DFT results

formula, symmetry, system, method, remark, substitution energy [eV]
Cd7Se5Te2, R3m, "Li substituting for Cd (site 7 of 7), 1 in 21", HSE, doubtful: it includes the strain energy of another functional's geometry, 0.3